Computed values

DFT (PBEsol) gives M'-YTaO4 ((001) plane strained biaxially by -2.25%) a directionally averaged hole effective mass (harmonic mean) of 1.820 m_0, a strain-induced change in total energy of 12.00 meV atom⁻¹ and a mean biaxial stress (tension positive) of -7.019 GPa.
DFT (r2SCAN) predicts that Mg2TiSiO6 (R3) (+3% strain applied along the [0001] axis) (remark: doubtful: it includes the strain energy of another functional's geometry) has a strain-induced change in total energy of 13.51 meV atom⁻¹.
DFT (r2SCAN) gives Ni3Cu3Sn2 (Pmm2) a formation energy per atom of -0.05 eV atom⁻¹.
DFT (PBEsol) gives ordered AlSb0.25As0.75 (P-43m) a D_calc of 3.859 g/cc, an average nearest-neighbor distance of 2.499 angstrom, a unit cell dimension a of 5.804 angstrom and a mean distance between the aluminum site and the 4 closest atoms of 2.515 angstrom.
DFT (PBE) gives ordered Sn0.5Si0.5O2 (R-3m) a calculated min. direct gap of 1.653 eV.
hybrid DFT (HSE06) predicts that Sc2Ge2S5 (P-3m1) has a calculated energy band gap of 1.38 eV.
PET-OMat-S+D3(BJ) (machine-learned potential) predicts that BaSrHfZrO6 (Pmmm) (+1% uniaxial strain along [001]) has a volume of 14.5 Å³/atom.
DFT (PBEsol) gives SnGe (P3m1) (-2.4% biaxial strain in the (0001) plane) a lattice strain perpendicular to the (0001) planes of 1.559 %.
PBEsol+SOC gives PbGe (F-43m) a calculated energy band gap of 0.00 eV.
DFT (r2SCAN) gives SnSi3CGe3 (Pmm2) (-1.2% biaxial strain in the (001) plane) an electronic DOS in a window of about ±0.2 eV centered on the Fermi energy of 0.102 states/eV per atom, a strain-induced change in total energy of 3.078 meV atom⁻¹ and a mean biaxial stress (tension positive) of -2.055 GPa.
rVV10 gives AlB3N4 (Amm2) (at a pressure of 1 GPa) an electron effective mass m* of 0.84 m_0.
DFT (PBE) predicts that CaGa4O7 (C2/c) ((001) plane strained biaxially by -2%) (remark: doubtful) has a directionally averaged hole effective mass (harmonic mean) of 1.840 m_0.